Calculated properties

Within RPA@r2SCAN, AgSnP [R3m] is found to have a formation energy per atom of 0.07 eV per atom.